First-principles data

## β-trisilicon tetranitride, Os-on-Si substitution (Os<sub>Si</sub>), charge +2, spin 1, about Cs symmetry, nucleus: Si with 4 N at 1.71 to 1.76 Å, 3.02 Å from the atom with the most spin, mean of 2 alike
r²SCAN on HSE06 geometries results
remark: the ground state is unsure
net spin on the atom (in its Voronoi cell): 0.011 electrons